First-principles data

Q: What does HSE06-D3(BJ)//r2SCAN+rVV10 give for the reaction O-H* + SiH2(NMe2)2 → O-SiH2(NMe2)* + HNMe2 (first ligand exchange) on α-cristobalite SiO2(101) with 4.9 single silanols per nm² (1.63 nm² cell)?
A: The calculated thin-slab band gap including surface states before the reaction is 7.75 eV, the E$_{HOMO}$ (slab, vs. vacuum, before reaction) is -9.20 eV and the vacuum-aligned lowest empty level of the slab before the surface reaction is -1.44 eV.

Q: What does HSE06-D3(BJ)//r2SCAN+rVV10 give for the etch step *Al + *OH + HI(g) → *Al-I + H2O(g) (HI turning OH into H2O) on hydroxylated α-Al$_2$O$_3$(0001) with 5.1 μ1-OH and 5.1 μ-OH per nm² (simulation cell of 1.37 nm²) (remark: the saddle covers only a later part of the step; the saddle may be that of another motion)?
A: The calculated E$_g$ of the thin slab at the TS, surface states included is 5.04 eV.

Task: estimate the HSE06-D3(BJ)//r2SCAN+rVV10 result for the etch step (*Si)GeH3 → *SiH + GeH2(g) (GeH2 leaving; once the site has reacted with 2 H2) on H-terminated Si$_{0.5}$Ge$_{0.5}$(100)-(2×1) with one H per dimer atom (Ge center with initial d(Ge–H) = 1.53, 1.53, 1.54 Å and d(Ge–Si) = 2.40 Å, breaking both the 1.53 and 2.40 Å bonds, cell area 1.22 nm²) (remark: its k-points omit Γ, so the gap may be too wide; one random arrangement of the alloy; the saddle covers only part of the step).
Answer: calculated E$_g$ of the thin slab at the TS, surface states included 2.22 eV

Task: estimate the HSE06-D3(BJ)//r2SCAN+rVV10 result for the etch step (*Si)2(*SiBr)SiBr + HF(g) → (*Si)2SiBrF + *SiHBr (HF breaking the Si-Si dimer bond) on (2×1)-reconstructed Si(100) surface with each dimer atom capped by a single Br (simulation cell of 1.18 nm²) (remark: its k-points omit Γ, so the gap may be too wide).
Answer: calculated band gap of the thin slab before the reaction step, including surface states 1.93 eV, HOMO level of the slab before the etch step (E$_{vac}$ = 0) -6.26 eV, LUMO level of the slab before the etch step (E$_{vac}$ = 0) -4.33 eV, calculated E$_g$ of the thin slab at the TS, surface states included 1.97 eV and calculated post-reaction thin-slab bandgap (products adsorbed, surface states included) 1.96 eV

Task: estimate the HSE06-D3(BJ)//r2SCAN+rVV10 result for the etch step (*Ge)2(*GeH)Ge• + CF4(g) → (*Ge)2(*GeH)GeF + CF3(g) (the dangling bond taking F from CF4) on Ge(100)-(2×1), with one H on each dimer atom (1.28 nm² cell) (remark: its k-points omit Γ, so the gap may be too wide).
Answer: calculated band gap of the thin slab before the reaction step, including surface states 1.09 eV, HOMO level of the slab before the etch step (E$_{vac}$ = 0) -5.11 eV, LUMO level of the slab before the etch step (E$_{vac}$ = 0) -4.02 eV, calculated E$_g$ of the thin slab at the TS, surface states included 1.10 eV, calculated E$_g$ (thin slab with surface states, after the step, any gaseous product desorbed) 1.75 eV and highest occupied orbital energy ε$_{HOMO}$ of the slab relative to E$_{vac}$ (post-step, any volatile product removed) -5.42 eV

Q: What does HSE06-D3(BJ)//r2SCAN+rVV10 give for the reaction O-H* + O-ZnEt* → (O)2Zn* + C2H6 (later ligand exchange; following O-H* + ZnEt2 → O-ZnEt* + C2H6; the grafted Zn is bonded to two O and one OH of the surface) on monoclinic HfO$_2$(001) bearing 7.6 bridging OH per nm² (hydroxylated) (in-plane supercell area of 1.06 nm²)?
A: The calculated thin-slab band gap including surface states before the reaction is 4.49 eV, the E$_{HOMO}$ (slab, vs. vacuum, before reaction) is -6.50 eV, the vacuum-aligned lowest empty level of the slab before the surface reaction is -2.00 eV, the calculated thin-slab E$_g$ at the TS including surface states is 4.85 eV, the calculated post-reaction bandgap of the thin slab with surface states included and any volatile product desorbed is 4.66 eV and the highest occupied orbital energy E$_{HOMO}$ of the reacted slab (vacuum level at zero, any gaseous product desorbed) is -7.34 eV.

Q: What does HSE06-D3(BJ)//r2SCAN+rVV10 give for the etch step COF2(g) → COF (on 1 As) + F (on 1 In) (COF2 breaking its C-F bond) on bare (110) surface of In$_{0.5}$Ga$_{0.5}$As (simulation cell of 1.46 nm²) (remark: its k-points omit Γ, so the gap may be too wide; the alloy is an ordered stand-in)?
A: The calculated band gap of the thin slab before the reaction step, including surface states is 1.97 eV, the HOMO level of the slab before the etch step (E$_{vac}$ = 0) is -5.54 eV, the LUMO level of the slab before the etch step (E$_{vac}$ = 0) is -3.56 eV and the calculated post-reaction thin-slab bandgap (products adsorbed, surface states included) is 1.99 eV.

Task: estimate the HSE06-D3(BJ)//r2SCAN+rVV10 result for the reaction N-InMe2* + N2H4 → N-InMe(NHNH2)* + CH4 (co-reactant's ligand exchange; following N-H* + InMe3 → N-InMe2* + CH4; the grafted In is bonded to one N and two NH2 of the surface) on β-Si$_3$N$_4$(0001) functionalized with 6.0 NH$_2$ and 6.0 NH per square nanometer (in-plane supercell area of 1.50 nm²).
Answer: calculated thin-slab band gap including surface states before the reaction 4.28 eV, E$_{HOMO}$ (slab, vs. vacuum, before reaction) -5.24 eV, vacuum-aligned lowest empty level of the slab before the surface reaction -0.96 eV, calculated thin-slab E$_g$ at the TS including surface states 3.47 eV, calculated post-reaction bandgap of the thin slab with surface states included and any volatile product desorbed 4.17 eV and highest occupied orbital energy E$_{HOMO}$ of the reacted slab (vacuum level at zero, any gaseous product desorbed) -5.28 eV

Task: estimate the HSE06-D3(BJ)//r2SCAN+rVV10 result for the etch step *Ga + *OH + HF(g) + NH3(g) → *Ga-F + H2O(g) + NH3(g) (HF turning OH into H2O, with NH3 as the proton's relay) on GaN(10$\bar{1}$0) with coadsorbed OH (one on each surface Ga) and H (one on each surface N) (simulation cell of 0.99 nm²) (remark: the saddle covers only a later part of the step).
Answer: calculated E$_g$ of the thin slab at the TS, surface states included 3.82 eV

Task: estimate the HSE06-D3(BJ)//r2SCAN+rVV10 result for the etch step (*C)SiH3 → *CH + SiH2(g) (SiH2 leaving; once the site has reacted with 2 H2) on SiC (4H polytype, (0001) surface, each top Si singly H-terminated) (simulation cell of 0.98 nm²) (remark: may include the relief of strain in an etched pit; on the hexagonally stacked one of this polytype's two terraces).
Answer: calculated E$_g$ (thin slab with surface states, after the step, any gaseous product desorbed) 3.41 eV, highest occupied orbital energy ε$_{HOMO}$ of the slab relative to E$_{vac}$ (post-step, any volatile product removed) -6.42 eV and lowest unoccupied eigenvalue of the reacted slab, referenced to the vacuum level, with no gas-phase products present -3.01 eV

Q: What does HSE06-D3(BJ)//r2SCAN+rVV10 give for the etch step *PH2 + *PH → *P + PH3(g) (PH3 forming from PH2 and a neighbouring PH; once the site has reacted with 3 HBr) on bare GaP(110) (1.25 nm² cell) (remark: its k-points omit Γ, so the gap may be too wide)?
A: The calculated E$_g$ of the thin slab at the TS, surface states included is 2.11 eV.